{"formula": "trigonal CoRbTe2", "sg": "P-3m1, No. 164", "xc": "r2SCAN meta-GGA", "magnetic moment [μB/atom]": 0.00}
{"formula": "Ge15Si3Se28S8", "sg": "Pmm2", "xc": "HSEsol", "formation energy [eV/atom]": -0.33}
{"formula": "tetragonal In2NaCsTe4", "sg": "P4/mcc, No. 124", "xc": "r2SCAN+rVV10 with the gap of HSE06, with independent particles", "film's extinction coefficient k at 248 nm": 1.63, "film's refractive index n at 248 nm": 2.74}
{"formula": "hexagonal TaZr7N8", "sg": "P-6m2, No. 187", "xc": "r2SCAN meta-GGA", "magnetic moment [μB/atom]": 0.00}
{"formula": "monoclinic InCa2TeO6", "sg": "P2_1/c, No. 14", "xc": "r2SCAN, for the best-conducting or the mean polarisation", "photon energy at which transitions between bands give an ε2 of 1 for the best-conducting or the mean polarisation [eV]": 2.15, "energy of the lowest plasmon for the best-conducting or the mean polarisation [eV]": 1.30}
{"formula": "rhombohedral SnS2", "sg": "R-3m, No. 166", "xc": "HSE06+D3", "theoretical band gap [eV]": 1.82, "measured": "SnS2 (hexagonal, P-3m1): band gap 2.3 eV"}
{"formula": "trigonal SnTi2Ra3O9", "sg": "P-3m1, No. 164", "xc": "G0W0 with spin-orbit coupling", "theoretical band gap [eV]": 4.01}
{"formula": "orthorhombic AlNbZr2", "sg": "Cmcm, No. 63", "xc": "r2SCAN meta-GGA", "theoretical band gap [eV]": 0.00}
{"formula": "trigonal MgSi4C4", "sg": "P-3m1, No. 164", "xc": "r2SCAN+rVV10", "formation energy [eV/atom]": -0.23}
{"formula": "Li4AgAuSb2", "sg": "P-4m2", "case": "(100) surface", "xc": "r2SCAN meta-GGA", "surface energy [J/m2]": 0.49}
{"formula": "monoclinic ReHo6O12", "sg": "P2_1/c, No. 14", "xc": "r2SCAN meta-GGA", "remark": "4f moments left out; the magnetic order is undecided", "largest atomic moment [μB]": 0.39, "magnetisation [T]": 0.05, "lead of parallel spins over the best other order [meV per magnetic atom]": 0.0}
{"formula": "tetragonal PtPdTeSe", "sg": "P4_22_12, No. 94", "case": "temperature: 300", "xc": "Boltzmann equation in PET-MAD, on a structure that the potential relaxed and DFT didn't", "mean lattice thermal conductivity at 300 K by the Boltzmann equation in a learned potential [W/(m K)]": 2.62, "mean lattice thermal conductivity with one isotope of each element at 300 K by the Boltzmann equation in a learned potential [W/(m K)]": 2.65, "mean width of the phonons, as a share of their frequency, at 300 K by the Boltzmann equation in a learned potential [%]": 0.84, "share of the lattice thermal conductivity that is tunnelling between modes at 300 K by the Boltzmann equation in a learned potential [%]": 9.25, "share of the heat-carrying phonons' scattering that is by four-phonon collisions at 300 K by the Boltzmann equation in a learned potential [%]": 9.5, "free path beyond which half of the heat is carried at 300 K by the Boltzmann equation in a learned potential [nm]": 68.3}
{"formula": "Ga3N2O2F11", "sg": "P21/c", "case": "(011) surface", "xc": "r2SCAN+rVV10", "surface energy [J/m2]": 0.30}
{"formula": "trigonal CuO", "sg": "P3_221, No. 154", "xc": "r2SCAN+U", "largest atomic moment [μB]": 0.64, "magnetisation [T]": 0.00, "lead of parallel spins over the best other order [meV per magnetic atom]": -46, "measured": "CuO (C2/c): ordered moment 0.65 μB (for Cu)"}
{"formula": "monoclinic GaP", "sg": "Cm, No. 8", "xc": "r2SCAN meta-GGA", "bulk modulus [GPa]": 75, "measured": "GaP (F-43m): bulk modulus 89.3 GPa"}
{"formula": "Ba3Nb5O14N", "sg": "P2", "xc": "r2SCANh", "magnetic moment [μB/atom]": 0.00}